{"compound": "H-terminated Si(100)-(2×1) (one H per dimer atom)", "system": "N atom (in C9H24HfN3; bonded to 2 C and Hf; one of 3 alike) of the adsorbed product of the step Si-H* + Hf(NEtMe)4 → Si-Hf(NEtMe)3* + HNEtMe, coverage 0.85 per nm²", "method": "HSE06 ΔSCF on r²SCAN+rVV10 geometries", "remark": "its lab check passed, but had no case like this; the product may have lower forms", "N 1s XPS binding energy referred to the vacuum level of the surface before adsorption and calibrated to a single measured peak [eV]": 402.78}
{"compound": "AlEt3 adsorbed on amorphous SiO2 with 4.1 OH per nm²", "system": "coverage 0.69 per nm², intact", "method": "r²SCAN+rVV10", "remark": "one small patch, and a learned potential made the glass; the surface is metastable, as it has a lower form; at best metastable, as a reacted form is lower in r2SCAN+rVV10", "q_ads (Bader, net) [e]": 0.06, "ΔE_vac on adsorption [eV]": 0.03}